Computed values

compound, space group, case, method, remark, result
zinc-blende SiGe, -, "Ag(Si), an ordered alloy, charge +1, spin 1, about Cs symmetry, nucleus: Ge with 3 Si at 2.37 to 2.40 Å and 1 Ag at 2.53 Å, 4.16 Å from the atom with the most spin, mean of 2 alike", DD-PBE0 on HSE06 geometries, -, net spin within the atom's Voronoi cell 0.213 electrons
unmodified nickel (111), -, "ordered monolayer of the phosphonic acid C12H24F3O3P (R-PO(OH)2 → RPO3H* + ½ H2, R = 12,12,12-trifluorododecyl), 3.21 molecules per square nanometre, with 1 in the computational cell", BEEF-vdW on rev-vdW-DF2 geometries, not checked against measurements; uncertain by about 0.2 μB, spin moment of the ferromagnetic slab after coating minus that before 0.2 μB per molecule
monoclinic zirconia, No. 14, "Cl(O)-Ga(Zr) associate, charge +1, spin 1/2, on the O site with 3 Zr at a mean 2.09 Å, about C1 symmetry, nucleus: O with 1 Ga at 1.89 Å and 2 Zr at 2.10 to 2.13 Å, 2.72 Å from the atom with the most spin", HSE06, this charge is never the stable one, spin-up minus spin-down p occupation in the atom's PAW sphere 0.020 electrons
BH3 adsorbed on Mo(321) with a precoverage of 3.0 (CH3)3CN nm⁻², -, 1.67 nm² surface supercell, r²SCAN+rVV10//rev-vdW-DF2, the same calculation in rev-vdW-DF2 missed its lab check on clean surfaces; the layer rearranges into a lower form than its reference; the search may have missed a lower arrangement of the layer; the clean surface's cell may differ in width, change in adsorption energy relative to the clean surface (positive = weaker binding) -0.25 eV
bare (111) slab of bixbyite-phase In2O3, -, "C atom (bonded to O and 2 C) of intact adsorbed acetylacetone (enol), surface coverage 0.56 nm⁻²", r²SCAN ΔSCF on r²SCAN+rVV10 geometries, "not checked against measurements; at best metastable, as a reacted form is lower", "C 1s binding energy shift vs. gas-phase acetylacetone (reference C bonded to O and 2 C, bond lengths to non-H atoms 1.25, 1.43 and 1.50 Å) -1.80 eV; initial-state part of the C 1s shift (relative to C bonded to O and 2 C in gaseous Hacac, 1.25, 1.43 and 1.50 Å from its heavy neighbours) -0.38 eV; final-state (screening) part of the C 1s shift (relative to C bonded to O and 2 C in gaseous Hacac, 1.25, 1.43 and 1.50 Å from its heavy neighbours) -1.42 eV"
HZO, No. 7, "Co(Hf), polar orthorhombic phase, Hf and Zr in alternate (001) planes, charge 0, spin 5/2, about C1 symmetry, nucleus: Co with 6 O at 1.96 to 2.09 Å, part of the defect and with the most spin", PBEsol on HSE06 geometries, "not checked against measurements; a lower, rearranged state exists", quadrupolar coupling constant C_Q of ⁵⁹Co 51.1 MHz
a-InZnO (In:Zn = 5:1), -, "O atom (bonded to 4 In; 3.97 Å from the defect) at interstitial H (charge -1; as H on metal; nearest metals In at 1.9 Å, In at 2.0 Å, Zn at 2.7 Å, In at 3.2 Å and In at 3.4 Å)", r²SCAN, "not checked against measurements; a learned potential made the glass; usually not the lowest form at this charge; without the cell's charged background, about 0.2 eV higher per unit of positive charge; with the core hole its sign may differ", "initial-state O 1s core-level binding energy shift relative to the O average in the defect-free film 0.03 eV; O 1s BE shift (initial state only, same atom, defective minus pristine) -0.15 eV"
"thermal ALD of TiSi2 on Si-terminated C49-TiSi2(021) (axes a < c < b) from TiCpCl3, then SiH4", -, "doses: 10 Pa for 2 s then 100 Pa for 10 s, with 5 s purges", a mean-field microkinetic model on RPBE//rev-vdW-DF2 (worse than guessing on published processes), "this model missed its lab check; the model has no sink for the precursor's carbon, so any that stays limits growth; no growth of TiSi2; that may be false, as this functional puts deposition too far uphill", net number of Si atoms deposited per unit area per cycle at 100 °C 0.00 atoms/nm²; net number of Ti atoms deposited per unit area per cycle at 100 °C 0.00 atoms/nm²; net number of Si atoms deposited per unit area per cycle at 200 °C 0.00 atoms/nm²; net number of Ti atoms deposited per unit area per cycle at 200 °C 0.00 atoms/nm²; net number of Si atoms deposited per unit area per cycle at 300 °C 0.017 atoms/nm²; net number of Ti atoms deposited per unit area per cycle at 300 °C 0.00 atoms/nm²
GeS2 in the amorphous state, -, one CO2 molecule, PBE0-D3(BJ) on r²SCAN+rVV10 geometries, not checked against measurements; a learned potential made the glass; in some cells a structure isn't fully relaxed, E(host + gas) − E(host) − E(free gas) at the most stable site (median of 5 cells) -0.37 eV
the gas-phase protolysis Sc(N(CH3)2)3 + N2H4 → Sc(N(CH3)2)2(NH2NH) + HN(CH3)2, -, -, PW6B95-D3(BJ)//ωB97X-D3(BJ), the same calculation in ωB97M-V missed its lab check on activation energies; the saddle lies below the separated products, enthalpy of the singlet transition state relative to the separated reactants at 298 K -70.1 kJ/mol
Ga vacancy-3H complex in the near-interface region of Al2O3 on GaN(0001), -, "Al2O3/GaN interface 1, gallium-polar (0001) orientation of the GaN, 0.8 Å into the GaN", HISS, one site in one model; includes a wider rearrangement of the stack; not checked against measurements, "energy to remove 3 H atoms to the free-atom limit, Fermi level at the bottom of the GaN conduction band 8.64 eV"
amorphous In-Ga oxide (In:Ga = 2:1), -, "In atom (bonded to 5 O at 2.09 to 2.33 Å), defect-free, quenched sample 4", r²SCAN with semicore states, "such values missed their lab check, which had only other elements; a learned potential made the glass", ¹¹⁵In quadrupole coupling C_Q (eQV_zz/h) 432 MHz